Calculated properties

We ran PBE0-D3(BJ)//ωB97X-D3(BJ) on the gas-phase dissociative ionization e⁻ + Te(OH)(OtBu) → Te(OtBu) + OH⁺ + 2 e⁻ (remark: not checked against measurements) and found that its thermodynamic threshold energy at 0 K is 15.72 eV.

When the point defect Zn$_{i}$ in Ga$_3$AlP$_4$ in P$\bar{4}$3m, no. 215 (chemically ordered alloy) is calculated with r²SCAN, the Bader charge of the Zn atom in charge state +2 is 0.72 e.

When splitting of chemisorbed CH$_2$NH$_2$ into adsorbed CH$_2$NH and a hydrogen adatom on Al-terminated NiAl(100) is calculated with rev-vdW-DF2 (remark: not checked against measurements), the reaction energy relative to isolated adsorbed species, without coadsorbate interactions is -0.46 eV.

When the etch step (*GeH)(*Si)2SiH + Cl2(g) → (*Si)2SiHCl + *GeHCl (Cl2 breaking the Si-Ge dimer bond) on H-covered Si$_{0.5}$Ge$_{0.5}$(100) surface (2×1, 1 H on each dimer atom) (1.22 nm² surface cell, reaction at Si breaking its 2.46 Å bond, initial-state bond distances 1.49 Å (H), 2.35 Å (Si), 2.36 Å (Si) and 2.46 Å (Ge)) is calculated with r2SCAN+rVV10 (remark: one random arrangement of the alloy), the Si-Cl distance at the transition state (a bond that the reaction forms) is 4.62 Å, the Ge-Cl distance at the transition state (a bond that the reaction forms) is 2.70 Å, the TS bond distance of the Cl–Cl bond cleaved in the reaction is 2.27 Å and the silicon–germanium separation in the transition state for the bond that breaks is 2.79 Å.

We ran PBEsol on a foreign Au atom on the (111) crystal face of Cu in Fm$\bar{3}$m, no. 225 (vicinal (332) face without reconstruction, 11.7 Å terraces separated by close-packed B ledges (triangular microfacets), one Au solute per 7.6 Å of ledge, incorporated in place of an edge Cu atom) (remark: converged only to about 0.04 eV) and found that its change in work function (Φ − Φ$_{clean}$) is 0.09 eV.

We ran G0W0@ωB97X-D3(BJ)//ωB97X-D3(BJ) on gaseous GaH2(NEt2) (name: (diethylamido)dihydridogallium) (remark: not checked against measurements) and found that its binding energy of occupied level 2, counted from the highest, with levels of like energy grouped is 11.0 eV, its binding energy of occupied level 3, counted from the highest, with levels of like energy grouped is 11.0 eV, its binding energy of occupied level 4, counted from the highest, with levels of like energy grouped is 12.3 eV, its binding energy of occupied level 5, counted from the highest, with levels of like energy grouped is 12.6 eV, its binding energy of occupied level 6, counted from the highest, with levels of like energy grouped is 13.2 eV and its binding energy of occupied level 7, counted from the highest, with levels of like energy grouped is 14.0 eV.

When CH$_3$CH$_2$OH* → CH$_3$CHOH* + H* on Mo(110) precovered with 10.7 CO/nm² (1.12 nm² surface supercell) is calculated with RPBE//rev-vdW-DF2 (remark: includes a transfer of charge that depends on the cell, and is probably overstated), the reverse barrier referenced to the products adsorbed separately is 2.29 eV.

When the etch step *AsH + HCl(g) → Cl (on 1 In) + *AsH-H (HCl splitting its H-Cl bond; once the site has reacted with 1 HCl) on clean In$_{0.5}$Ga$_{0.5}$As(110) (1.46 nm² supercell) is calculated with r2SCAN+rVV10 (remark: the alloy is an ordered stand-in), the newly formed As–H bond distance in the product state is 1.51 Å.

When a vacant O site near the amorphous SiO$_2$/monolayer MoS$_2$ interface (3.2 Å from interface 2 in a-SiO$_2$, coordinated by 2 Si) is calculated with HISS (remark: one site in one model; shallow levels aren't counted), the charge state stable throughout the bandgap of single-layer MoS$_2$ is 0.00 e.

When the point defect Bi$_{Ga}$ in beta-Ga$_2$O$_3$ in C2/m, no. 12 (octahedral Ga site, neutral charge state) is calculated with PBEsol, the 5th to 6th shortest Bi–O interatomic distance is 2.36 Å and the Bi–O stretching force constant for the 5th to 6th nearest O atoms is 3.4 eV/Å².

When an orthorhombic (Pca2_1) Hf$_{0.5}$Zr$_{0.5}$O$_2$(001) ferroelectric capacitor with W(110) electrodes at zero bias (8 cation planes thick, ordered alloy, bcc W strained to the oxide's in-plane lattice, abrupt single-domain model, P relative to fluorite (cubic), top W electrode with its interface plane replaced by Ru, P toward the top interface) is calculated with TASK on r2SCAN+rVV10 geometries (remark: the same calculation in HSE06 missed its lab check; an electrode reconstructed), the φ$_{Bn}$ at the interface where P points from the electrode into the film is 1.96 eV, the electron barrier height for polarization directed toward the interface is 2.86 eV, the depth of the valence-band maximum below the electrode Fermi level (P away from the interface) is 3.41 eV and the hole injection barrier at the electrode to which the polarization points is 2.50 eV.

We ran PBEsol on Ti at the coincidence interface of Rh(111) with Ti(0001) (one solute atom per 1.00 nm², matched at 16:13 surface cells, rotated by 13.9°, Ti strained by 1.6% and 1.6%) (remark: the same calculation in r2SCAN missed its lab check; an idealized interface, with no sites tried inside the Ti; the conductor would break within itself first) and found that its change in Griffith work of interfacial separation per solute atom (Rice-Wang, negative if embrittling), solute on the titanium fracture surface is 3.15 eV.

When interfacial Se in the Cu(111)/bcc-Ta(110) coincidence-lattice supercell (0.78 nm² of interface per solute atom, supercell with 14:10 surface cells, rotation angle 10.2°, in-plane strains in Ta of 3.1% and -2.7%) is calculated with RPBE (remark: the same calculation in r2SCAN missed its lab check; an idealized interface, with no sites tried inside the Ta; the conductor would break within itself first), the change in Griffith work of interfacial separation per solute atom (Rice-Wang, negative if embrittling), solute on the copper fracture surface is -1.13 eV.

We ran PBE0-D3(BJ)//ωB97X-D3(BJ) on the gas-phase ion-pair formation e⁻ + PtHMe(cod) → PtH(cod)⁺ + CH3⁻ + e⁻ (cod: 1,5-cyclooctadiene) (remark: not checked against measurements) and found that its thermodynamic threshold energy at 0 K is 9.16 eV.

When an O atom (bonded to 4 In at 2.11 to 2.49 Å) (the higher in coupling of 2 such) in amorphous InZnO_x (In/Zn = 5/1) (defect-free, melt-quenched sample 5) is calculated with r2SCAN with semicore states (remark: such values missed their lab check; a learned potential made the glass), the C_Q (e²qQ/h) of ¹⁷O is 2.94 MHz.

When an N vacancy with added 2 H near the interface of pseudomorphic Al0.25Ga0.75N on GaN(0001) (in the GaN, 1.6 Å away from interface 1 with Al$_{0.25}$Ga$_{0.75}$N, gallium face (0001)) is calculated with HISS (remark: one site in one model; a metastable level in HSE06; the same calculation in HSE06 missed its lab check), the (+1/0) charge transition level above the VBM of GaN is 3.90 eV and the (0/-1) charge transition level above the VBM of GaN is 3.71 eV.